When an N(Si)2 dangling-bond defect near the Si(001)/Si₂N₂O interface (4.7 Å into the amorphous Si2N2O from interface 2) is calculated with DFT-r2SCAN (remark: one site in one model; shallow levels aren't counted), the stable defect charge state q from VBM to CBM of Si is -1 e.
We ran DFT-HSE06 on wurtzite AlN with La on 16.7% of the cation sites, with the dopants filling adjacent basal planes in turn (stress-free, Al40La8N48 cell, single domain) (remark: the same calculation in r2SCAN+rVV10 missed its lab check; uncertain, as one strain is very soft) and found that its piezoelectric tensor component d33 is 6.4 pm/V, its piezoelectric tensor component d31 is -2.8 pm/V and its piezoelectric tensor component d15 is -33.8 pm/V.
When the reaction SnCl2* + 2 F* → Sn vacancy + SnF2Cl2(g) at a top Sn atom (originally bonded to 6 F) on SnF4(001) (1.65 nm² cell) is calculated with ωB97M-V//r²SCAN+rVV10 (remark: not checked against measurements; a state may be metastable), the ΔE_des of the etch product is 3.42 eV.
When substitutional F on the O site in amorphous Ga-Zn-O (Ga:Zn = 5:1) (at an O site originally bonded to Ga at 1.81 Å, Ga at 1.84 Å, Zn at 2.08 Å) is calculated with DFT-r2SCAN (remark: a learned potential made the glass; not checked against measurements; one site in one model), the O vacancy filling energy relative to ½F₂ (q = 0 empty, q = +1 filled, E_F at the CBM, negative if exothermic) is -3.68 eV and the O vacancy filling energy relative to ½F₂ (q = +2 empty, q = +1 filled, E_F at the CBM, negative if exothermic) is -4.61 eV.
We ran r²SCAN+rVV10//rev-vdW-DF2 on on Mo(110), the step Mo(CH₃C(CH₂)(CH₃)N)(a) → Mo(a) + CH₃C(CH₂)(CH₃)N(a) (remark: this method puts whole depositions too far uphill) and found that its Δ_rE for separately adsorbed species is -0.14 eV.
We ran collision-limit rate theory on ωB97M-V//ωB97X-D3(BJ) on the gas-phase formation of MoH(O)₂Br and BH₂Br from MoO₂Br₂ and BH₃ via ligand exchange (remark: not checked against measurements; no saddle was found, and the real rate may be far lower) and found that its decadic logarithm of an upper limit on the reaction rate constant in cm³ per molecule per second at 100 °C in the high-pressure limit is -13.5, its decadic logarithm of an upper limit on the reaction rate constant in cm³ per molecule per second at 200 °C in the high-pressure limit is -12.3, its decadic logarithm of an upper limit on the reaction rate constant in cm³ per molecule per second at 300 °C in the high-pressure limit is -11.5 and its decadic logarithm of an upper limit on the reaction rate constant in cm³ per molecule per second at 400 °C in the high-pressure limit is -11.0.
When the reaction O-H* + APTES → O-Si(OEt)2(C3H8N)* + EtOH (APTES = (3-aminopropyl)triethoxysilane) on methylated amorphous SiO2 (a model of SiOCH), with 2.8 Si-CH3 and 1.4 OH per nm² (1.45 nm² cell) is calculated with HSE06-D3(BJ)//r²SCAN+rVV10 (remark: not checked against measurements; one patch of a glass that a learned potential made; the slab may have a lower form), the adsorbed-product state energy with respect to the isolated reactants is -1.16 eV, the net reaction energy with reactants and products at infinite separation is -0.62 eV, the reaction energy from the separated reactants to the separated products, with the surface annealed is -1.02 eV and the E_des of the gaseous product is 0.54 eV.
When an O atom (bonded to 2 In and 1 Zn; to 2 In, 1 Ga and 1 Zn without the defect; 3.70 Å from the defect) at interstitial H (charge +1; as a hydroxyl; nearest metals Ga at 2.6 Å, In at 2.6 Å, Zn at 2.6 Å, Zn at 2.9 Å and Ga at 3.2 Å) in a-InGaZnO₄ is calculated with DFT-r2SCAN (remark: not checked against measurements; a learned potential made the glass; includes a lasting rearrangement of the glass; without the cell's charged background, about 0.2 eV higher per unit of positive charge; with the core hole its sign may differ), the initial-state chemical shift of the O 1s binding energy from its mean in the defect-free film is -0.17 eV and the initial-state O 1s core-level shift (CLS) from the same atom's binding energy in the pristine structure is -0.16 eV.